Simulation summary

La2 O6 Sc1 Y1 [P3m1, #156] by r2SCAN meta-GGA => harmonic average of the effective mass of holes over crystal directions 4.211 m_e
O6 Sn1 Sr2 Zr1 [I4/m, #87], +2.25% (001) biaxial strain, out-of-plane dimension fixed by vdW-DF-cx (remark: doubtful) => harmonic average of the effective mass of holes over crystal directions 2.173 m_e
ordered Ca0.5Sr0.5SnO3 [P4/mmm, #123] by DFT (PBE) => theoretical direct band gap 2.563 eV
Nb2 O6 Sr1 [P4/mmm, #123], biaxially strained by +2.25% in the (001) plane by DFT (PBEsol) => strain along the (001) plane normal -1.085 %
Ti5Ge3 [P63/mcm], -2% uniaxial strain along [1-100] by DFT (PBEsol) => cell parameter a 7.403 Å, c lattice constant 5.160 Å, ρ_calc 6.114 g cm⁻³, mean NN distance 2.552 Å, smallest first-neighbour distance of titanium 2.530 Å, largest Ti–ligand distance in the first coordination shell 3.266 Å; vs measured: unstrained Ti5Ge3 (Mn5Si3 type (D8_8), P63/mcm): a = 7.552, c = 5.234 Å (X-ray diffraction)
Cs2 F6 Ti1 [P-3m1, #164], biaxially strained by -1.5% in the (0001) plane by DFT (PBEsol) => softest optical mode frequency at q = 0 (negative if unstable) 53.12 cm⁻¹, mean electronic dielectric constant ε∞ 2.504, mean long-wavelength refractive index 1.583, birefringence (ne − no) -0.032
Br4 C1 Mg4 [I4/mmm, #139] by DFT (PBE) => electron band mass 0.13 m_e
Cd2AsCl [R3m] by PET-OMat-S+D3(BJ) (machine-learned potential) (remark: doubtful: the cell is unstable against strain in DFT) => C11 65.02 GPa, C12 43.24 GPa, C13 14.06 GPa, C33 29.67 GPa, C44 -2.03 GPa
CuInCl4 [C2/m] by PBE+D3(BJ) (remark: doubtful) => harmonic average of the effective mass of holes over crystal directions 3.405 m_e
Ba1 Cu2 O2 [I4_1/amd, #141], biaxially strained by -1.5% in the (100) plane by LDA+U => electron band mass 0.34 m_e
TaW2ReSe8 [Pmm2] by DFT-LDA => DOS near EF (about ±0.4 eV) 0.381 states/eV per atom
ordered Hf0.5Zr0.5VSi2 [Pmm2, #25], under 2.5 GPa by SevenNet-l3i5 (machine-learned potential) (remark: doubtful: it relaxed to a cell whose proportions differ from the given one's by over 8%) => atomic volume 15.5 Å^3/atom